Crystal; Case; Method; Remark; Result
am-HfO2 with a surface OH concentration of 6.7 per nm²; S atom (bonded to H and C, and to Hf of the surface) of intact adsorbed HexSH, adsorbate coverage of 0.84 per nm²; HSE06 ΔSCF on r2SCAN+rVV10 geometries; "its lab check passed, but had no case like this; one small patch, and a learned potential made the glass"; binding energy E_b of the sulfur 2p3/2 level with respect to the vacuum level of the surface without adsorbates (calibrated to one measured line) 168.15 eV
reaction TeO2F(g) + e⁻ → TeOF⁺(g) + O⁻(g) + e⁻; -; PBE0-D3(BJ)//ωB97X-D3(BJ); not checked against measurements; thermochemical threshold at 0 K 10.62 eV
amorphous ternary oxide containing indium and zinc in a mole ratio of 1 to 1; "O atom (bonded to 2 In and 2 Zn; 3.98 Å from the defect) at an O vacancy holding one H (charge +1; as H on metal; the missing O was bonded to 3 In and 1 Zn; nearest metals Zn at 1.9 Å, In at 2.2 Å, In at 2.6 Å, In at 2.7 Å and Zn at 2.7 Å)"; HSE06 on r2SCAN geometries; "such values missed their lab check; a learned potential made the glass"; nuclear quadrupole coupling constant C_Q of ¹⁷O 2.99 MHz
aqueous cleavage of the Si-O bond of Si(OH)2-O in the ring Si(OH)2O(SiH2O)2 (a cluster model of strained SiO2) by HF with H3O⁺; associative route in 1 M pre-associated etchant with 3 extra explicit solvent waters; ωB97M-V/C-PCM//B3LYP-D4; this method missed its lab check; "effective activation Gibbs energy at 25 °C (maximum rise above the lowest preceding minimum, reactants included) 75.3 kJ/mol; log10 of the Eyring rate constant per bond (s⁻¹) at 25 °C and 1 M preassociated etchant -0.4"